{"compound": "Sb2S3", "system": "two-dimensional (2D) nanosheet", "method": "MACE-MPA-0 (machine-learned potential)", "energy of formation [eV per atom]": -0.24}
{"compound": "(001) NiH surface", "space_group": "Fm-3m", "system": "5.5 Å thick film", "method": "DFT-PBE", "remark": "doubtful: it includes the strain energy of another functional's geometry", "surface energy [J/m²]": 1.37}
{"compound": "SrIn2P2", "space_group": "P6_3/mmc", "system": "neutral P vacancy, cell size N_atoms = 30", "method": "DFT (LDA)", "remark": "doubtful", "net spin moment of the cell [μB]": 0.023, "largest spin moment on one atom [μB]": 0.003}
{"compound": "IrCoAl2", "space_group": "Fm-3m", "method": "DFT (LDA)", "density of states within about 0.2 eV of the Fermi level [states/eV per atom]": 0.403, "mean Fermi velocity [10⁵ m/s]": 3.521}
{"compound": "SnSi3", "space_group": "Pmn2_1", "system": "neutral Sn vacancy, cell size N_atoms = 32", "method": "DFT (LDA)", "remark": "doubtful", "net spin moment of the cell [μB]": 0.195, "largest spin moment on one atom [μB]": 0.202}
{"compound": "Mg2CdZn3S3Se3", "space_group": "P31m", "method": "PBE+D3(BJ)+U", "hole mass (harmonic mean over directions) [m_e]": 0.490, "energy of mixing from MgZnSSe and CdZnSSe in the P3m1 structure [meV/atom]": -1.619}
{"compound": "demicheleite-(Br) (BiSBr)", "system": "neutral S antisite on the Br site, 24-atom host supercell, chemical potentials taken from the elemental phases", "method": "r2SCAN+D3(BJ)", "defect formation energy [eV]": 2.21}
{"compound": "Bi2Te3", "space_group": "R-3m", "method": "r2SCAN+D4", "remark": "doubtful: it includes the strain energy of another functional's geometry", "energy of formation [eV per atom]": -0.26, "measured": "formation enthalpy = -77.4 kJ/mol (298 K)"}
{"compound": "BaSrNiAsO6", "space_group": "F-43m", "method": "DFT-PBEsol", "remark": "doubtful", "density of states within about 0.4 eV of the Fermi level [states/eV per atom]": 0.402}
{"compound": "W3GeSi5", "space_group": "Fmm2", "method": "optB86b-vdW", "remark": "doubtful: it includes the strain energy of another functional's geometry", "energy of formation [eV per atom]": -0.24}
{"compound": "In2CO", "space_group": "R3m", "method": "DFT-PBEsol", "density of states within about 0.2 eV of the Fermi level [states/eV per atom]": 0.213}
{"compound": "Na3Li3CdBr8", "space_group": "C2/m", "method": "PBE+D3(BJ)", "remark": "doubtful", "hole mass (harmonic mean over directions) [m_e]": 1.481}